Ta2AgF12 (P-1), sheet, 1 layer / r2SCAN+D3(BJ) / E$_{vac}$ − E$_F$ 8.85 eV
Al$_3$Ag$_4$, (100)-cut slab, ~11 Å thick ({211} of the parent cubic lattice) / PBEsol / E$_{vac}$ − E$_F$ 4.61 eV
Sn$_4$InCu$_2$Au (11$\bar{2}$0) surface (P$\bar{3}$m1, No. 164), 10.8 Å thick / HSE03 / E$_{vac}$ − E$_F$ 4.34 eV
Zr5VRu4 (P4/mmm), (110) surface, 6.8 Å film / r²SCAN (remark: doubtful) / E$_{vac}$ − E$_F$ 4.28 eV
GaZnScCa (110) surface (F$\bar{4}$3m, No. 216), 4.9 Å thick / r²SCAN / E$_{vac}$ − E$_F$ 2.78 eV
MgRu2Sn2 (P4/mbm), (100) surface, 7.4 Å film / HSE06 / E$_{vac}$ − E$_F$ 4.37 eV
PdRhScMg, (110)-cut slab, thickness: approx. 11 Å / HSE06 / E$_{vac}$ − E$_F$ 4.01 eV
MgSnP, (100) film, about 9 Å thick (on the ordered crystal's own axes), with In for the outermost Mg / mTASK (remark: doubtful) / E$_{vac}$ − E$_F$ 4.13 eV
Cu$_3$Ag$_2$Pt (110) surface (Pmmm, No. 47), 4.4 Å thick / rMS-RPBEl / E$_{vac}$ − E$_F$ 4.76 eV
SnZrHf (001) surface (Pnma, No. 62), 13.6 Å thick / HISS+SOC / E$_{vac}$ − E$_F$ 3.15 eV
Al$_2$CuNi$_2$ (11$\bar{2}$0) surface (P3m1, No. 156), 5.9 Å thick / r²SCAN / E$_{vac}$ − E$_F$ 4.68 eV
Y$_2$TeS (11$\bar{2}$0) surface (P6$_3$/mmc, No. 194), 8.0 Å thick / r²SCAN / E$_{vac}$ − E$_F$ 2.98 eV
MnS2, neutral Mn vacancy in a sheet, 36-atom cell / HISS (remark: doubtful: this k-mesh is coarse for a metal) / E$_{vac}$ − E$_F$ 6.06 eV
Ti2RuAu (P4/mmm), (110) surface, 8.6 Å film / PBEsol / E$_{vac}$ − E$_F$ 4.44 eV
Al$_2$Cu$_2$Ca (100) surface (I4/mmm, No. 139), 6.2 Å thick / r²SCAN / E$_{vac}$ − E$_F$ 3.72 eV
CaZn (Pm-3m), (101) surface, 10.2 Å film / OFR2 / E$_{vac}$ − E$_F$ 3.09 eV
HfZrZn4 (Immm), (100) surface, 8.5 Å film / PBEsol / E$_{vac}$ − E$_F$ 4.48 eV
Cd$_2$SrGe$_2$ (100) surface (I4/mmm, No. 139), 4.5 Å thick / rev-vdW-DF2 / E$_{vac}$ − E$_F$ 3.49 eV
PtFeO2 (R-3m), (11-20) surface, 8.3 Å film / r2SCAN+rVV10 / E$_{vac}$ − E$_F$ 4.60 eV
AlMo$_4$Nb$_5$ (110) surface (P4/mmm, No. 123), 4.6 Å thick / HSE06 / E$_{vac}$ − E$_F$ 4.51 eV
BaPd5Ga2 (Immm), (100) surface, 9.9 Å film / SOGGA / E$_{vac}$ − E$_F$ 3.56 eV
AgCuGa4 (P4/mmm), (101) surface, 6.8 Å film / HSE06 (remark: doubtful: the cells may differ in a second way, such as a distortion that only some of them made, so their differences needn't come from the stated change) / E$_{vac}$ − E$_F$ 4.20 eV
Pt2CuZn (R-3m), (11-20) surface, 8.3 Å film / r2SCAN+SOC / E$_{vac}$ − E$_F$ 4.79 eV
SnTaSSe$_3$, atomically thin sheet / PBEsol (remark: doubtful) / E$_{vac}$ − E$_F$ 5.21 eV